DFT results

At the PET-OMat-S (machine-learned potential) level, YInSc2Ga2N6 in Cm shows a lowest optical phonon at the zone centre (negative if imaginary) of 70.78 cm⁻¹.
At the SevenNet-l3i5 (machine-learned potential) level, LaYRu2Co2B4 in C222 shows an energy of formation of -0.49 eV per atom.
At the PBEsol level, AlP (aluminum phosphide) in P42/mnm (-1.5% biaxial strain in the (100) plane) shows an energy relative to the unstrained cell of 2.892 meV/atom and a mean in-plane stress, positive in tension of -1.369 GPa.
According to LDA, Mg4LaAg in P4/mmm (on the lattice of Mg4ScAg) has a computed band gap of 0.00 eV.
At the HSE06 level, ScZnIn2 in P4/mmm (remark: without LO-TO splitting) shows a top optical phonon of 231 cm⁻¹.
According to rigid-ion Morse (force field), Gd2Si2O7 (gadolinium pyrosilicate) in C2/m (+1.5% biaxial strain in the (100) plane, other dimensions held) (remark: without LO-TO splitting) has a top optical phonon of 962 cm⁻¹.
According to PBEsol, Ta2MoGa in P4/mmm (remark: doubtful) has a mean Fermi velocity of 3.818 10⁵ m/s.
At the MACE-MPA-0 (machine-learned potential) level, Ti3Ni2Ag3 in P-62m shows a volume of 15.6 Å³ per atom.
According to LDA, La2ScSbTe6 in Cm has a mean electron mass of 0.69 electron masses.
According to LAK, Sr2CuAuO4 in P4/mmm (remark: doubtful: it includes the strain energy of another functional's geometry) has an energy of formation of -1.89 eV per atom.
According to MACE-MPA-0 (machine-learned potential), YCd2SbO6 in R3 (+2.25% shear strain between [0001] and [11-20]) has a lowest optical phonon at the zone centre (negative if imaginary) of 80.15 cm⁻¹.
According to r2SCAN+SOC, rutile VO2 in P42/mnm (at 2.5 GPa) has a computed band gap of 0.00 eV. Experiment gives VO2 (monoclinic) at ambient pressure a band gap of 0.7 eV (semiconducting phase below 68 C).